DFT results

According to HSE06 ΔSCF on r2SCAN+rVV10 geometries, a C atom (in CH3O; bonded to 3 H and O) of reacted SiMe3(OMe) (split into C3H9Si (on O) and CH3O (on Hf)) on hydroxylated (-111) surface of monoclinic HfO2 with 2.3 terminal and 2.3 bridging OH groups per nm² (adsorbed at an areal density of 0.76/nm²) (remark: not checked against measurements; other products may be lower) has a core-level C 1s binding-energy shift (relative to C bonded to 3 H and O in gaseous SiMe3(OMe)) of -0.94 eV. At the r2SCAN ΔSCF on r2SCAN+rVV10 geometries level, a C atom (in C5H9N2, which has no bond to the surface; bonded to H, C and N; one of 2 alike) of reacted 1,3-dimethylimidazol-2-ylidene (turned into C5H9N2 (with H from the slab, with no bond to the surface)) on amorphous SiO2 with 4.1 OH groups/nm² (adsorbed at an areal density of 0.69/nm²) (remark: not checked against measurements; one small patch, and a learned potential made the glass; the surface is metastable, as it has a lower form; other products may be lower) shows a core-level C 1s binding-energy shift (relative to C bonded to H, C and N in gaseous IMe) of 1.24 eV, an initial-state part of the C 1s shift (relative to C bonded to H, C and N in gaseous IMe) of 1.83 eV and a final-state (screening) part of the C 1s shift (relative to C bonded to H, C and N in gaseous IMe) of -0.59 eV. According to RPBE ΔSCF on r2SCAN+rVV10 geometries, a C atom (bonded to H, N and 2 C; C-N 1.48 Å, C-C 1.52 to 1.53 Å) of intact adsorbed SiH3(NiPr2) on clean Ru(0001) surface (adsorbed at an areal density of 0.99/nm²) (remark: not checked against measurements; at best metastable, as a reacted form is lower) has a core-level C 1s binding-energy shift (relative to C bonded to H, N and 2 C in gaseous SiH3(NiPr2), after adding the adsorbate-free surface's work function) of -1.08 eV. According to PBEsol ΔSCF on r2SCAN+rVV10 geometries, a C atom (bonded to 2 H, C and Ga; C-C 1.52 Å, C-Ga 2.04 Å) of intact adsorbed GaEt3 on bare Si(100) slab with p(2×2) dimer buckling (adsorbed at an areal density of 0.85/nm²) (remark: not checked against measurements; at best metastable, as a reacted form is lower) has a core-level C 1s binding-energy shift (relative to C bonded to 2 H, C and Ga in gaseous GaEt3) of -1.41 eV.